At the r²SCAN level, UTa4N5 (R-3m, #166) shows a density of 15.28 g/cm³, an energy above competing phases of 117 meV/atom, a cohesive energy of 7.42 eV/atom and a states at Fermi level of 0.45 per eV per atom.
According to r²SCAN, Li3TlSnSe4 (P2, #3) has an energy of formation of -0.92 eV per atom.
According to PET-OMat, by classical dynamics, NaCl-type NpSe (element: Se, temperature: 1200, vacancies: 2) (remark: an upper limit) has a log10 of Se's tracer diffusion coefficient (or its upper limit) at 1200 K with 2% of its sites empty, in dynamics under a universal potential of -8.38 cm²/s.
At the r2SCAN+rVV10 level, NiSnF6 (R-3, #148) shows a largest atomic moment of 1.73 μB, a magnetisation of 0.00 T and a lead of parallel spins over the best other order of -2 meV per magnetic atom.